Computed values

Within LDA, B substituting for Si (site 1 of 4) in SnSi4Ge5 [Cm] (1 in 12) is found to have a theoretical max. energy gap near EF of 0.204 eV and a theoretical E_gap (HOMO-LUMO) of 0.000 eV.
A Zn dopant on a Cd site in Sc2CdS4 [I4_1/amd] (1 in 4) was studied in HSE03, where its theoretical max. energy gap near EF equals 1.638 eV and its theoretical E_gap (HOMO-LUMO) equals 1.638 eV. In the lab, undoped Sc2CdS4 (spinel, Fd-3m) shows a band gap of 2.3 eV.